Simulation summary

crystal & symmetry & system & theory & result \\
\hline
Sr2MgZnP2F2 & P21/m & 2 + 2 superlattice & PET-MAD-S 1.6+D3(BJ) (machine-learned potential) & Voigt–Reuss–Hill shear modulus 37.55 GPa; E_Hill 94.20 GPa; Poisson's ratio (Voigt–Reuss–Hill average) 0.254; longitudinal sound speed in the polycrystalline material 5.286 km s⁻¹; transverse acoustic velocity vT in polycrystalline form 3.034 km s⁻¹; Debye temperature derived from elastic moduli 378.9 K \\
InGaBiAs & Pmm2 & 1 + 1 superlattice & PET-MAD-S 1.6 (machine-learned potential) & Voigt–Reuss–Hill shear modulus 24.24 GPa; E_Hill 61.98 GPa; maximum zone-centre phonon frequency ω_max of the modelled cell 216.4 cm^-1; Poisson's ratio (Voigt–Reuss–Hill average) 0.278; longitudinal sound speed in the polycrystalline material 3.497 km s⁻¹; transverse acoustic velocity vT in polycrystalline form 1.938 km s⁻¹ \\
SrCaPd4Al2 & Pmm2 & 1 + 1 superlattice & MACE-MPA-0 (machine-learned potential) & Voigt–Reuss–Hill shear modulus 20.83 GPa; E_Hill 54.44 GPa; maximum zone-centre phonon frequency ω_max of the modelled cell 289.5 cm^-1; Poisson's ratio (Voigt–Reuss–Hill average) 0.307; longitudinal sound speed in the polycrystalline material 3.590 km s⁻¹; transverse acoustic velocity vT in polycrystalline form 1.894 km s⁻¹ \\
HfZrGa2Sn4 & Cmme & 2 + 2 superlattice & PET-OMAD-S (machine-learned potential) & Voigt–Reuss–Hill shear modulus 24.36 GPa; E_Hill 67.06 GPa; Poisson's ratio (Voigt–Reuss–Hill average) 0.377; longitudinal sound speed in the polycrystalline material 3.732 km s⁻¹; transverse acoustic velocity vT in polycrystalline form 1.660 km s⁻¹; Debye temperature derived from elastic moduli 202.9 K \\